DFT results

crystal; space group; case; theory; remark; result
L12 Fe3Pd; -; FM ordering; DFT (PBEsol); -; "DOS near E_F (about ±0.4 eV) 1.118 states/eV per atom; spin polarization near E_F -50.41 %; maximum local spin moment 2.630 μB"
hexagonal TaNbCN; P-6; uniaxial strain ∥ [0001]: +2%; r2SCAN meta-GGA; -; DOS near E_F (about ±0.4 eV) 0.319 states/eV per atom
tetragonal Hf3NbO8; I-42m; -; DFT (PBE); doubtful: the average over energy may be far from the value at the Fermi level itself, and can even change the other way; DOS near E_F (about ±0.4 eV) 0.340 states/eV per atom
cubic palladium diselenide (PdSe2); Pa-3; -; DFT (PBEsol); -; DOS near E_F (about ±0.4 eV) 0.567 states/eV per atom
tetragonal ZrV2H4; I41/a; +1.2% (110) biaxial strain; DFT (PBE); -; "DOS near E_F (about ±0.4 eV) 0.522 states/eV per atom; energy relative to the unstrained structure 1.733 meV per atom; average in-plane stress (σ_xx + σ_yy)/2 (tensile > 0) 3.081 GPa"
Pb2CGe; Cm; -; DFT (PBE); -; DOS near E_F (about ±0.4 eV) 0.342 states/eV per atom
PdNiSi2; Pmm2; -2.25% uniaxial strain along [001], other dimensions held; DFT (PBE); doubtful; "DOS near E_F (about ±0.4 eV) 0.280 states/eV per atom; energy relative to the unstrained structure 6.816 meV per atom; uniaxial tensile stress (negative in compression) -8.026 GPa"
MoSi7C8; R3m; +1% uniaxial strain along [0001]; r2SCAN meta-GGA; -; "DOS near E_F (about ±0.4 eV) 0.117 states/eV per atom; energy relative to the unstrained structure 1.756 meV per atom; uniaxial tensile stress (negative in compression) 5.259 GPa"
tetragonal CrTi5ZrN7; I4mm; -; r2SCAN meta-GGA; -; "DOS near E_F (about ±0.4 eV) 0.395 states/eV per atom; spin polarization near E_F 1.31 %; maximum local spin moment 2.261 μB"
orthorhombic W2TeCrO12; Pmmm; at the lattice parameters of W2TeMoO12; DFT (PBEsol); doubtful; DOS near E_F (about ±0.4 eV) 0.284 states/eV per atom
trigonal ordered W0.125Mo0.875N; P3m1; +0.5% (0001) biaxial strain; r2SCAN meta-GGA; -; "DOS near E_F (about ±0.4 eV) 0.355 states/eV per atom; energy relative to the unstrained structure 0.943 meV per atom; average in-plane stress (σ_xx + σ_yy)/2 (tensile > 0) 3.042 GPa"
tetragonal NiZnO2; P-4m2; -; DFT (PBE); not the ground state; "DOS near E_F (about ±0.4 eV) 0.673 states/eV per atom; maximum local spin moment 1.269 μB"